First-principles data

At the DFT-r2SCAN level, Ga substituting for Ge (site 2 of 2) in La8SiGe5 (space group I-4) (1 in 10) shows a near-Fermi-level density of states (DOS, window half-width ≈ 0.4 eV) of 0.495 states/eV per atom.
According to vdW-DF3-opt2, neutral palladium on the indium site (Pd_In) (14-fold site) in CaPd6In6 (space group C2/m) (26-atom cell) has a near-Fermi-level density of states (DOS, window half-width ≈ 0.4 eV) of 0.465 states/eV per atom.
At the DFT-r2SCAN level, an iodine dopant on a tellurium site (I_Te) in Sr2TeH2 (space group I4/mmm) (1 in 9) shows a unit-cell edge length a of 4.176 Å, a unit-cell parameter c of 13.06 Å, a mean distance between the dopant and its 8 nearest neighbours of 3.578 Å and an atomic volume change ΔΩ/Ω0 of 0.521 %.
At the DFT-PBEsol level, a barium dopant on a strontium site (Ba_Sr) (9-fold site) in Sr2Ir2InSi (space group P4mm) (1 in 8) shows a ΔE_sub of 0.20 eV.